DFT results

* TiCrMo [Imma]: r²SCAN average DOS within approximately ±0.4 eV of the Fermi level 0.640 states/eV per atom, highest phonon frequency at q = 0 for the cell used in the calculation 385.9 1/cm, energy of mixing ΔE$_{mix}$ (reference states: TiCr$_2$ and TiMo$_2$, both in space group Fd$\bar{3}$m) 28.02 meV per atom
* Ba2Mg2As2O [P63/mmc], on the lattice of Ba2Mg2Sb2O: N12-SX calculated energy band gap 1.48 eV
* Ru$_2$TaZr [P4/mmm]: SevenNet-0 (machine-learned potential) (remark: without LO-TO splitting) maximum zone-center phonon frequency (no LO-TO splitting) 158 1/cm
* Cd4Zn2Se5Te [P3m1], at 0.5 GPa: PBEsol atomic volume 26.9 Å³ per atom
* AuNaC$_2$ [P4/mmm]: mBJ calculated lowest direct band-gap energy E$_{dir}$ 2.190 eV
* NiAs-type AlAs [P63/mmc], -2.4% biaxial strain in the (0001) plane: SCAN average DOS within approximately ±0.2 eV of the Fermi level 0.196 states/eV per atom, mean carrier speed at the Fermi energy 6.377 10⁵ m/s, average in-plane stress (tensile positive) -4.347 GPa
* InAu$_2$Ca [P4/mmm]: HSE06 elastic Debye temperature θ$_D$ 177.8 K
* Ta$_2$BaO$_6$ [P$\bar{3}$1m]: HSE06 calculated lowest direct band-gap energy E$_{dir}$ 6.125 eV; vs experiment: Ta2BaO6 (tetragonal, P4/mbm): band gap = 3.8 eV
* SnSiGe$_5$C [Cm]: HSE06 E$_{form}$ 0.33 eV per atom
* SnBrI3 [P21]: EV93 (remark: doubtful) direction-averaged hole mass m$_h$ (harmonic mean) 1.488 m₀
* LaO$_2$ [Amm2]: AM05 (remark: doubtful: it includes the strain energy of another functional's geometry) energy relative to the Immm phase 0.67 meV per atom
* Al$_2$AgLiTe$_4$ [I$\bar{4}$]: PET-OMAD-S (machine-learned potential) E$_{form}$ -0.47 eV per atom
* Si$_5$Sn [I$\bar{4}$m2]: HSE06 calculated lowest direct band-gap energy E$_{dir}$ 0.903 eV
* Bi$_2$MgO$_6$ [P4$_2$/mnm], under biaxial strain of +0.5% in the (001) plane: r²SCAN atomic volume 12.8 Å³ per atom
* AlGa$_7$N$_5$As$_3$ [P3m1], under biaxial strain of -1.5% in the (0001) plane: SevenNet-0 (machine-learned potential) lowest optical phonon frequency at Γ (imaginary shown as negative) 54.41 1/cm
* MoWV4 [F-43m]: MACE-MPA-0 (machine-learned potential) G$_{VRH}$ 83.97 GPa, E$_{VRH}$ 222.5 GPa, elastic modulus C$_{11}$ 308.6 GPa, elastic modulus C$_{12}$ 163.8 GPa, elastic modulus C$_{44}$ 92.73 GPa, VRH Poisson's ratio 0.325
* CuNiTe [F$\bar{4}$3m], P = 20 GPa: r²SCAN calculated energy band gap 0.00 eV
* Mg$_4$PbSeTe$_4$ [I4/mmm], P = 2 GPa: LAK atomic volume 26.9 Å³ per atom
* SrSnN2 [I-42d]: SOGGA (remark: doubtful: the cell is unstable against strain in DFT) elastic modulus C$_{11}$ 231.5 GPa, elastic modulus C$_{12}$ 67.16 GPa, elastic modulus C$_{13}$ 66.74 GPa, elastic modulus C$_{33}$ 77.93 GPa, elastic modulus C$_{44}$ 47.59 GPa
* BaPdHgGa [R3m]: PET-MAD-S 1.6 (machine-learned potential) elastic modulus C$_{44}$ 21.28 GPa, VRH Poisson's ratio 0.349, speed of sound (longitudinal, polycrystalline) 3.002 km s⁻¹, polycrystalline transverse sound velocity 1.444 km s⁻¹, elastic Debye temperature θ$_D$ 163.5 K
* GaBiTe$_3$ [Cmc2$_1$]: HSE06+D3(BJ) (remark: without LO-TO splitting) maximum zone-center phonon frequency (no LO-TO splitting) 239 1/cm
* AlLu$_2$CaO [P4/mmm]: SevenNet-0 (machine-learned potential) atomic volume 20.1 Å³ per atom
* Pt$_2$Ta [Immm], [100]–[010] shear strain: +2.4%: PBEsol average DOS within approximately ±0.2 eV of the Fermi level 0.508 states/eV per atom, mean carrier speed at the Fermi energy 6.210 10⁵ m/s, strain energy E$_s$ 4.576 meV per atom, shear stress τ 3.934 GPa
* Mn2CoSn [F-43m]: PBEsol (remark: doubtful) atomic volume 13.0 Å³ per atom